compound; space group; method; result
ZrTa2Ru; Immm; DFT (r2SCAN); "electric field gradient (EFG) Vzz at zirconium nuclei 5.38 ×10²¹ V/m²; electric field gradient asymmetry η at the zirconium nucleus 0.16; magnitude of CQ(Zr) 22.9 MHz; Zr NQR frequency ν_NQR (highest line) 6.83 MHz; electric field gradient (EFG) Vzz at tantalum nuclei -9.93 ×10²¹ V/m²; electric field gradient asymmetry η at the tantalum nucleus 0.68"
Hf2VAl3; R-3m; DFT (r2SCAN); "electric field gradient (EFG) Vzz at hafnium nuclei 6.74 ×10²¹ V/m²; electric field gradient asymmetry η at the hafnium nucleus 0.00; magnitude of CQ(Hf) 549 MHz; Hf NQR frequency ν_NQR (highest line) 118 MHz; electric field gradient (EFG) Vzz at vanadium nuclei 2.67 ×10²¹ V/m²; electric field gradient asymmetry η at the vanadium nucleus 0.00"
TbB6; Pm-3m; DFT (r2SCAN); "electric field gradient (EFG) Vzz at terbium nuclei 0.00 ×10²¹ V/m²; electric field gradient (EFG) Vzz at boron nuclei -1.18 ×10²¹ V/m²; electric field gradient asymmetry η at the boron nucleus 0.00; magnitude of CQ(B) 1.16 MHz; B NQR frequency ν_NQR (highest line) 0.579 MHz"
Pd6InSb2; P-62m; DFT (r2SCAN); "electric field gradient (EFG) Vzz at indium nuclei 6.14 ×10²¹ V/m²; electric field gradient asymmetry η at the indium nucleus 0.00; magnitude of CQ(In) 115 MHz; In NQR frequency ν_NQR (highest line) 19.1 MHz; electric field gradient (EFG) Vzz at antimony nuclei 17.6 ×10²¹ V/m²; electric field gradient asymmetry η at the antimony nucleus 0.00"
Ni2Si; Cmcm; DFT (r2SCAN); "electric field gradient (EFG) Vzz at silicon nuclei -1.40 ×10²¹ V/m²; electric field gradient asymmetry η at the silicon nucleus 0.23"
W2Cr3Si; R-3m; DFT (r2SCAN); "electric field gradient (EFG) Vzz at silicon nuclei -4.30 ×10²¹ V/m²; electric field gradient asymmetry η at the silicon nucleus 0.00"
AuScTe2; Amm2; r2SCAN+rVV10; "electric field gradient (EFG) Vzz at scandium nuclei 1.42 ×10²¹ V/m²; electric field gradient asymmetry η at the scandium nucleus 0.28; magnitude of CQ(Sc) 7.57 MHz; Sc NQR frequency ν_NQR (highest line) 1.61 MHz"
CuSbAsTe; R-3m; r2SCAN+rVV10; "electric field gradient (EFG) Vzz at tellurium nuclei -6.15 ×10²¹ V/m²; electric field gradient asymmetry η at the tellurium nucleus 0.00"
Hf3Nb3Al2; Pmmm; DFT (r2SCAN); "electric field gradient (EFG) Vzz at aluminum nuclei -0.50 ×10²¹ V/m²; electric field gradient asymmetry η at the aluminum nucleus 0.12; magnitude of CQ(Al) 1.76 MHz; Al NQR frequency ν_NQR (highest line) 0.526 MHz"
ordered K0.625Na0.375Cl; R-3m; r2SCAN+rVV10; "electric field gradient (EFG) Vzz at sodium nuclei 0.198 ×10²¹ V/m²; electric field gradient asymmetry η at the sodium nucleus 0.87; magnitude of CQ(Na) 0.498 MHz; Na NQR frequency ν_NQR (highest line) 0.279 MHz"
ordered ScAs0.2P0.8; I4/m; DFT (r2SCAN); "electric field gradient (EFG) Vzz at arsenic nuclei -1.13 ×10²¹ V/m²; electric field gradient asymmetry η at the arsenic nucleus 0.00; magnitude of CQ(As) 8.47 MHz; As NQR frequency ν_NQR (highest line) 4.23 MHz; electric field gradient (EFG) Vzz at phosphorus nuclei -0.23 ×10²¹ V/m²; electric field gradient asymmetry η at the phosphorus nucleus 0.04"
CuPdSnS4; Imma; DFT (r2SCAN); "electric field gradient (EFG) Vzz at copper nuclei 1.32 ×10²¹ V/m²; electric field gradient asymmetry η at the copper nucleus 0.40; magnitude of CQ(Cu) 7.00 MHz; Cu NQR frequency ν_NQR (highest line) 3.59 MHz; electric field gradient (EFG) Vzz at tin nuclei -5.54 ×10²¹ V/m²; electric field gradient asymmetry η at the tin nucleus 0.06"
La2PdAgSb4; P-4m2; r2SCAN+rVV10; "electric field gradient (EFG) Vzz at lanthanum nuclei -0.78 ×10²¹ V/m²; electric field gradient asymmetry η at the lanthanum nucleus 0.28; magnitude of CQ(La) 3.91 MHz; La NQR frequency ν_NQR (highest line) 0.831 MHz; electric field gradient (EFG) Vzz at palladium nuclei 1.85 ×10²¹ V/m²; electric field gradient asymmetry η at the palladium nucleus 0.00"
BaLaPdS3; Cmcm; r2SCAN+rVV10; "electric field gradient (EFG) Vzz at barium nuclei 2.52 ×10²¹ V/m²; electric field gradient asymmetry η at the barium nucleus 0.95; magnitude of CQ(Ba) 14.4 MHz; Ba NQR frequency ν_NQR (highest line) 8.21 MHz; electric field gradient (EFG) Vzz at lanthanum nuclei 2.61 ×10²¹ V/m²; electric field gradient asymmetry η at the lanthanum nucleus 0.62"
BaPb5Br12; C2/m; r2SCAN+rVV10; "electric field gradient (EFG) Vzz at barium nuclei 4.79 ×10²¹ V/m²; electric field gradient asymmetry η at the barium nucleus 0.01; magnitude of CQ(Ba) 27.3 MHz; Ba NQR frequency ν_NQR (highest line) 13.7 MHz"
La2MgSn2; P4/mbm; DFT (r2SCAN); "electric field gradient (EFG) Vzz at lanthanum nuclei 5.80 ×10²¹ V/m²; electric field gradient asymmetry η at the lanthanum nucleus 0.77; magnitude of CQ(La) 28.9 MHz; La NQR frequency ν_NQR (highest line) 5.80 MHz; electric field gradient (EFG) Vzz at magnesium nuclei -0.04 ×10²¹ V/m²; electric field gradient asymmetry η at the magnesium nucleus 0.00"